1. wurtzite AlN (space group P63mc), vacancy of Al, charge 0, spin 3/2, about C3v symmetry, nucleus: N with 4 Al at 1.88 to 1.90 Å, 2.94 Å from the atom with the most spin, mean of 6 alike: hybrid DFT (HSE06) isotropic part of the nitrogen-14 hyperfine tensor 0.86 MHz, dipolar hyperfine coupling T of ¹⁴N (A∥ = A_iso + 2T) 0.61 MHz, quadrupolar coupling constant CQ for nitrogen-14 0.06 MHz, spin density integrated over the atom's Voronoi cell 0.030 electrons, s contribution to the site's PAW-sphere spin magnetisation 0.001 electrons, l = 1 component of the spin population in the atom's PAW sphere 0.022 electrons
2. an isolated pair of neutral Zn and Au atoms, lowest electronic state found, spin-unrestricted: scalar-relativistic r2SCAN net unpaired electron count at an internuclear distance of 0.35 Å 3, net unpaired electron count at an internuclear distance of 0.4 Å 3, net unpaired electron count at an internuclear distance of 0.45 Å 3, net unpaired electron count at an internuclear distance of 0.5 Å 1, net unpaired electron count at an internuclear distance of 0.6 Å 1, net unpaired electron count at an internuclear distance of 0.7 Å 1
3. polar orthorhombic (Pca21) ZrO2 with Y on 3.12% of the cation sites and Ta on 3.12% of the cation sites, stress-free, one quasi-random Zr30YTaO64 cell, lowest unconstrained path found for polarization reversal in 32 formula units: r2SCAN+rVV10 VTS per cation 34.00 Å³, theoretical bandgap energy (at the transition state) 4.40 eV
4. amorphous SiO2 with 4.1 OH per nm², O atom (in C6H15O3Si; bonded to C and Si; one of 2 alike) of the adsorbed product of the step O-H* + Si(OEt)4 → O-Si(OEt)3* + EtOH, coverage 0.69 per nm²: r2SCAN on r2SCAN+rVV10 geometries (remark: one small patch, and a learned potential made the glass; the surface is metastable, as it has a lower form; the product may have lower forms) net Bader charge of the oxygen atom in the ground state -1.39 e, Bader charge of O with the core hole (hole charge included) -0.78 e, number of electrons gained by the adsorbate on core-hole formation from Bader analysis, which overestimates the charge transfer 0.08, initial-state O 1s CLS range over like atoms (max − min) 0.08 eV
5. monolayer of SnSe isostructural with SnS, with +4% strain applied along armchair at constant zigzag lattice parameter, initialized polar and then relaxed: HSE06 on r2SCAN+rVV10 geometries (remark: not checked against measurements) in-plane 2D polarization 351 pC/m, metal-ion effective charge averaged over its polar off-centering 4.5 e
6. (-7 -4 5)/(-8 -1 -5) asymmetric boundary (misorientation angle 78°) in CuAl2 (θ): DFT (r2SCAN) V_exc per unit area 0.01 Å, shortest Al-Al contact 2.58 Å, nearest-neighbor Al-Cu distance (shortest) 2.37 Å, shortest Cu-Cu contact 2.39 Å
7. Si(100)-(2×1) surface with every surface dimer terminated by one H per atom, etch step (*Si)2Si(OH)2 + HF(g) → (*Si)SiF(OH)2 + *SiH (HF breaking the Si-Si back bond; once the site has reacted with 1 H2O), periodic surface cell, 1.18 nm² in area: RPBE//r2SCAN+rVV10 (remark: r2SCAN+rVV10 missed its lab check on barriers) intrinsic barrier from the adsorbed state 1.48 eV, transition state energy with respect to the separated reactants 1.41 eV, Ea,rev 2.18 eV
8. aqueous oxidation of the Si-H bond of Si(SiH3)3-H (a cluster model of silicon) by H2O2 with NH3, 3 extra explicit H2O, preassociated etchant at 1 mol/L, multistep oxidation: PBE0-D3(BJ)/SMD//B3LYP-D4 (remark: this method missed its lab check) Gibbs free energy barrier at 25 °C (largest rise from the reactants or any preceding minimum) 109.4 kJ/mol, log₁₀(k_TST/s⁻¹) per bond (25 °C, [preassociated etchant] = 1 M) -6.4
9. cubic GaAs, Y substitutional on Ga, growth conditions chosen to minimise the dopant's formation energy, chemical potentials of -3.64 eV (Y) and -0.9 eV (Ga) referenced to the elements: r2SCAN with HSE06 band edges (remark: not checked against measurements) E_form at the VBM (q = +2) 2.82 eV, E_form at the VBM (q = 0) 2.39 eV, formation energy with the Fermi level at midgap 2.39 eV
10. Ru (space group Fm-3m), interstitial N at the coherent twin boundary on (111): DFT (r2SCAN) Bader charge of N at the lowest-energy site in the fault -1.12 e, shortest interatomic distance from N at its lowest-energy position in the fault 1.957 Å, Bader charge on N in the bulk-like region far from the fault -1.12 e, N nearest-neighbour distance far from the fault plane 2.016 Å, ΔV_rel at a site remote from the fault plane 7.1 Å³
11. N-doped monoclinic HfO2 (P21/c) with N on 6.25% of anion sites and charge-compensating vacancies on 3.12% of O sites, unstrained Hf32O58N4 supercell: HSE06 on r2SCAN+rVV10 geometries (remark: not checked against measurements) highest occupied state relative to that of the ferroelectric Pca2_1 phase (anion alignment) 0.17 eV, conduction-band-minimum shift from the polar Pca21 phase's value, anion-aligned -0.05 eV
12. Si dangling bond (backed by two O and one Si) with added H near the interface of SiO2 on Si0.75Ge0.25(110) strained to Si, z = 1.4 Å into amorphous SiO2, with z = 0 at interface 1: HISS (remark: one site in one model; shallow levels aren't counted; a lower structure may be missing) stable charge state q for EF anywhere in the Si0.75Ge0.25 band gap 0.00 e
13. bond-scission step SiCl3N(C(CH3)(NCH(CH3)2))(CH(CH3)2)(ad) → Cl(ad) + SiCl2N(C(CH3)(NCH(CH3)2))(CH(CH3)2)(ad) on the Si-terminated (111) facet of NiSi2: r2SCAN+rVV10//rev-vdW-DF2 (remark: the same calculation in rev-vdW-DF2 missed its lab check; the saddle is mainly another motion than the bond's breaking) transition-state energy relative to the gas-phase reactant 0.32 eV
14. isolated neutral P–K atom pair, lowest state found, referenced to the free atoms: scalar-relativistic LDA (remark: not checked against measurements) potential energy of interaction with the atoms 0.45 Å apart 916.8 eV, potential energy of interaction with the atoms 0.5 Å apart 685.1 eV, potential energy of interaction with the atoms 0.6 Å apart 413.2 eV, potential energy of interaction with the atoms 0.7 Å apart 270.9 eV, potential energy of interaction with the atoms 0.8 Å apart 184.9 eV, potential energy of interaction with the atoms 0.9 Å apart 124.4 eV
15. amorphous Al2O3 surface with an OH density of 7.2 nm⁻², reaction [C4H7O2]* + MoCl5 → Cl* + [C4H7O2]MoCl4* at a full inhibitor layer of butanoic acid (bound by nPrCOOH + OH* → C4H7O2* + H2O; 4.5 per nm²), surface cell area 1.11 nm², p = 10 Pa: transition-state theory on r2SCAN+rVV10 (remark: not checked against measurements; from a constrained structure, not a true saddle; one patch of a glass that a learned potential made; the constraint may raise the top; the slab has a lower form; with estimated vibrations) Arrhenius Ea of the reaction from the adsorbed state at 400 °C 0.74 eV, base-10 logarithm of the Arrhenius A factor for reaction from the adsorbed precursor state in s⁻¹ at 400 °C 10.3, log10(k/s⁻¹) from the adsorbed state at 400 °C 4.8, log10 of the forward rate per site in s⁻¹ at 400 °C, ignoring the reverse reaction -4.5
16. reaction Co(acac)* → Co(CH3C(O)CHC(CH2)O)* + H* on Co(0001), acac: acetylacetonate: optB88-vdW//rev-vdW-DF2 (remark: the same calculation in rev-vdW-DF2 missed its lab check) activation energy from the adsorbed reactant 0.45 eV
17. NH3 adsorbed on Ir(111), with a quarter layer of O in fcc hollows (2×2), coverage 0.98 per nm², intact: r2SCAN+rVV10 (remark: not checked against measurements) binding energy to the surface (negative if bound) -1.74 eV
18. HfO2 in the centrosymmetric orthorhombic Pbcn structure with aluminum and titanium substituting for 6.25% and 3.12% of the cations, respectively, and charge-balancing vacancies at 1.56% of the oxygen positions, fully relaxed, single Hf29Al2TiO63 SQS: r2SCAN+rVV10 average Bader charge per Al atom 2.60 e, average Bader charge per Hf atom 2.73 e, average Bader charge per Ti atom 2.38 e, average Bader charge per O atom -1.38 e
19. the gas-phase ligand exchange NbBr5 + Si2H6 → NbHBr4 + SiH3SiH2Br: transition-state theory with Eckart tunneling on ωB97M-V//ωB97X-D3(BJ) (remark: not checked against measurements) log10 k_HPL at 100 °C (k in cm³/molecule/s) -23.1, log10 k_HPL at 200 °C (k in cm³/molecule/s) -21.3, log10 k_HPL at 300 °C (k in cm³/molecule/s) -20.2, log10 k_HPL at 400 °C (k in cm³/molecule/s) -19.3
20. Si3N4 (space group #176), β-Si3N4 structure, uniaxial strain perpendicular to (10-10), in-plane lattice parameters fixed: DFT (r2SCAN) separation of the silicon–nitrogen neighbours most extended by the load at 15% applied tensile strain 1.948 Å, separation of the silicon–nitrogen neighbours most extended by the load at 18% applied tensile strain 2.056 Å, separation of the silicon–nitrogen neighbours most extended by the load at 19.5% applied tensile strain 2.153 Å, separation of the silicon–nitrogen neighbours most extended by the load at 20.2% applied tensile strain 2.220 Å, separation of the silicon–nitrogen neighbours most extended by the load at 21% applied tensile strain 2.808 Å, separation of the silicon–nitrogen neighbours most extended by the load at 21.8% applied tensile strain 2.981 Å
21. one Ag atom on free-standing monolayer 1H-WSe2 with one Se vacancy in the upper face: RPBE on r2SCAN+rVV10 geometries (remark: the same calculation in r2SCAN+rVV10 missed its lab check) E_sheet + E_free atom − E_sheet+atom at the most stable site 1.26 eV, transition-state energy for penetration relative to the free atom 4.20 eV, energy of the most strongly bound site measured from the adatom state on the pristine sheet -1.19 eV, transition-state energy for passing through the sheet, relative to an adatom on the pristine sheet 4.27 eV
22. oxygen interstitial (O_i) in a-In-Ga-Zn-O with In:Ga:Zn = 1:4:1, at a site where it rests at charge 0 as a peroxide ion, with O bonded to Ga at 1.92 Å, Ga at 1.95 Å, and O bonded to Zn at 2.07 Å, In at 2.25 Å, Fermi level at the conduction band minimum, against ½O2: hybrid DFT (HSE06) (remark: a learned potential made the glass; not checked against measurements, and a related check on crystals missed; a single hole may be bound too weakly; one site in one model) E_form, charge state -1 -0.52 eV
23. single Sn_Si defect 4.5 Å beneath the Si-terminated IrSi(011) surface, b < a < c setting: rev-vdW-DF2 (remark: a whole plane shifted sideways, so it may depend on the slab's size) signed vertical distance of Sn above the clean slab's top atoms -4.46 Å, deviation of the tin atom from the regular lattice position 0.40 Å, d_min(Sn–Ir) 2.58 Å, d_min(Sn–Si) 2.89 Å, net Bader charge of Sn 0.86 e, largest shift in a host atom's position 0.57 Å
24. decomposition of surface-bound Nb(CH3)2 to surface-bound Nb(CH3) and CH3 on silicon-terminated NbSi2(10-12): RPBE//rev-vdW-DF2 (remark: this method puts whole depositions too far uphill; a bond is so stretched that an adsorbate may be little more than its pieces) reaction energy for separately adsorbed reactants and products -0.61 eV
25. SiCl3I adsorbed on Si-terminated t-WSi2(112): detailed balance with unit sticking on r2SCAN+rVV10//rev-vdW-DF2 (remark: the same calculation in rev-vdW-DF2 missed its lab check on binding energies) log10 of the rate constant for desorption in s⁻¹ at 200 °C 11.6, log10 of the rate constant for desorption in s⁻¹ at 300 °C 12.4, log10 of the rate constant for desorption in s⁻¹ at 400 °C 12.9
26. gaseous TiF(NH3)⁻, triplet, anion of: amminefluorotitanium: ωB97X-D3(BJ) Ti–F separation 1.885 Å, Ti–N separation 2.246 Å, F-Ti-N bond angle 180 degrees
27. gas-phase ligand exchange IrCp(CO)2 + AlCl3 → IrCl(CO)2 + AlCpCl2: CCSD(T)//ωB97X-D3(BJ) (remark: not checked against measurements) heat of reaction ΔH at 298 K 171.1 kJ/mol
28. gas-phase reaction ScCl3(NCMe) → ScCl3 + MeCN, NCMe: acetonitrile: ωB97M(2)//PBE0-D3(BJ) (remark: not checked against measurements) reaction enthalpy for bond cleavage at 298 K 135.4 kJ/mol
29. elementary step OSiO* → SiO* + O* on the Si-terminated (011) surface of PtSi (axes b < a < c): harmonic transition-state theory on r2SCAN+rVV10//rev-vdW-DF2 (remark: the same calculation in rev-vdW-DF2 missed its lab check on barriers; the surface itself rearranges) base-10 logarithm of the per-site reverse rate constant in s⁻¹ at 300 °C and unit coverages 9.8
30. gas-phase reaction B(OiPr)3 → BH(OiPr)2 + Me2CO: transition-state theory on PBE0-D3(BJ) (remark: not checked against measurements) log10[k∞(200 °C)/s⁻¹] -15.9, log10[k∞(300 °C)/s⁻¹] -10.6, log10[k∞(400 °C)/s⁻¹] -6.9
31. InGaZnO4 (space group #10), N interstitial, ordered cation arrangement, net magnetization 0 μB (q = +5), 1 μB (q = +4): hybrid DFT (HSE06) (remark: a lower electronic state was found; one charge is never the lowest (negative U); an unsure charge correction; such values missed their lab check) E_rel (q = +5, from the q = +4 geometry) 1.73 eV, Huang–Rhys S of the final charge state +5 after a vertical transition at the geometry of charge state +4 53, effective mode energy in charge state +5, one-dimensional +5/+4 configuration coordinate 30 meV, E_rel (q = +4, from the q = +5 geometry) 1.57 eV, Huang–Rhys S of the final charge state +4 after a vertical transition at the geometry of charge state +5 46, effective mode energy in charge state +4, one-dimensional +5/+4 configuration coordinate 31 meV
32. SiN(CH3)2* + H* → HN(CH3)2* + Si* on the Ni-terminated δ-Ni2Si(100) surface (b < a < c): harmonic transition-state theory on RPBE//rev-vdW-DF2 lg(kf/s⁻¹) at 200 °C, site-normalised, unit coverages -6.1, lg(kf/s⁻¹) at 300 °C, site-normalised, unit coverages -2.8, lg(kf/s⁻¹) at 400 °C, site-normalised, unit coverages -0.5